LDA run on CsPdCl3 (Ibam, #72), (010) surface, 13.6 Å thick finished: electron affinity = 4.3 eV
HSE06 run on Cs2GeBr6 (Fm-3m), (110) surface, 15.1 Å film finished: electron affinity = 4.9 eV